| crystal | symmetry | case | method | remark | result |
|---|---|---|---|---|---|
| Au6In | P4/mmm, No. 123 | point defect Mg_{In}, 1-in-4 replacement | MS0 | doubtful: the k-mesh, or the interpolation on it, may be too coarse | density of electronic states g(E) within roughly 0.4 eV on either side of the Fermi level 0.309 states/eV per atom |
| Sr3TaN3 | Cmcm | - | DFT (r2SCAN) | - | ΔH_f -1.1 eV per atom |
| Cd3S2Se(010) surface | Cc, No. 9 | 3.6 Å thick | BLYP+D3 | - | VBM depth below vacuum 5.4 eV |
| Ba4Hg2AsP3 | Cm, No. 8 | - | MACE-MPA-0 (machine-learned potential) | - | Hill-averaged shear modulus G_H 18.64 GPa; polycrystalline Young's modulus (Hill) 47.93 GPa; highest zone-center phonon frequency of the computed cell 221.5 cm^-1; enthalpy of mixing ΔH_mix from the Cmc21 end members Ba2HgAs2 and Ba2HgP2 -1.379 meV atom⁻¹; Poisson's ratio (Voigt–Reuss–Hill average) 0.286; longitudinal acoustic velocity (polycrystalline average) 3.261 km s⁻¹ |
| Pd8AuSn2 | Immm, No. 71 | - | DFT-PBEsol | - | θ_D from elastic constants 257.1 K |
| FeCoNi3 | I4mm | - | hybrid DFT (HSE06) | - | calculated E_gap 0.0 eV |
| Ta3W2Mo3 | Immm | (010) surface, 6.7 Å film | DFT (r2SCAN) | - | workfunction 4.8 eV |
| NbMoSn4 | I4/mcm, No. 140 | point defect Sb_{Sn}, 1-in-16 replacement | rev-vdW-DF2 | - | density of electronic states g(E) within roughly 0.4 eV on either side of the Fermi level 0.585 states/eV per atom |
| MgZn5Te6 | P3m1, No. 156 | point defect Au_{Zn} (site 2 of 5), 1-in-15 replacement | hybrid DFT (HSE06) | doubtful: it includes the strain energy of another functional's geometry | energy of substitution 1.8 eV |
| SrRu2O6 | P6_3/mcm, No. 193 | - | MACE-MPA-0 (machine-learned potential) | - | volume 15 Å³/atom |
| Sr2LaTaO6 | C2/m, No. 12 | - | hybrid DFT (HSE06) | - | calculated E_gap 5.1 eV |
| ScHf3Te8 | C2/m, No. 12 | - | optB88-vdW | doubtful: it includes the strain energy of another functional's geometry | ΔH_f -0.9 eV per atom |
| Ga2Se2S3 | Cm, No. 8 | - | HLE17 | doubtful | CBM effective mass 0.52 m0 |
| CuAgPbTe3 | P1 | - | hybrid DFT (HSE06) | - | calculated E_gap 0.0 eV |
| ZrPd3 | I4/mmm | - | EAM (force field) | - | Hill-averaged shear modulus G_H 24.08 GPa; polycrystalline Young's modulus (Hill) 68.80 GPa; elastic stiffness constant C11 167.2 GPa; elastic stiffness constant C12 155.6 GPa; elastic stiffness constant C13 155.1 GPa; elastic stiffness constant C33 177.6 GPa |
| Ca3LaNi8 | R3m, No. 160 | neutral point defect v_{Ca} (next to 4 Ca and 12 Ni), 36-atom supercell | DFT (r2SCAN) | - | mean outward relaxation of the nearest neighbours around the defect -0.050 angstrom; maximum atomic displacement in the host lattice 0.611 angstrom |